DFT results

the aqueous cleavage of the Si-O bond of SiF3-OB(OH)2 (a cluster model of borosilicate glass) by HF2⁻, 3 further explicit waters, etchant at 1 mol/L, associative path by PBE0-D3(BJ)/SMD//B3LYP-D4 (remark: this method missed its lab check) → Gibbs free energy change from the separated reactants to the second intermediate, an adduct, at 25 °C -19.2 kJ mol⁻¹
cleavage of the Si–Si bond in the Si cluster model SiH2(OH)-SiH(SiH3)2 by aqueous HF2⁻, with 3 extra explicit water molecules and 1 M etchant, via an associative route by r²SCAN-D4/SMD//B3LYP-D4 (remark: this method missed its lab check) → ΔG(IM2) relative to isolated reactants (bond cleaved, new group on central atom, T = 25 °C) 25.8 kJ mol⁻¹